[WC] Nb2CoAl3 [P63/mmc, #194], (10-10) surface plane, 8.9 Å film: near-Fermi-level density of states (DOS, window half-width ≈ 0.2 eV) = 0.613 states/eV per atom
[DFT (PBEsol)] Na2YAgI6 [R3, #146], Na_i×, 30-atom cell, from the pure elements: E_form = -0.24 eV
[HSE06 hybrid DFT] Co2PdNi [P-6m2], (11-20) surface, 7.7 Å film: work function Φ = 4.37 eV
[HSE06 hybrid DFT] Ag2HgSiS3Te [Cm, #8]: calculated E_gap = 1.14 eV
[r2SCAN meta-GGA] ordered In0.5Ga0.25Al0.25Te [C2, #5], (100) surface plane, 10.5 Å film (remark: doubtful: the cells may differ in a second way, such as a distortion that only some of them made, so their differences needn't come from the stated change): E_vac − E_VBM = 5.27 eV
[HSE06 hybrid DFT] Zr2Ti2CrN5 [I4/mmm], (110) surface, 6.6 Å film: work function Φ = 2.59 eV
[DFT-LDA] NpPd2Ge2 [I4/mmm, #139]: volume per atom = 17.2 Å^3/atom
[DFT-LDA] MgAg2GeO4 [I-4], (100) surface, 12.5 Å film: calculated direct gap E_g,dir = 0.459 eV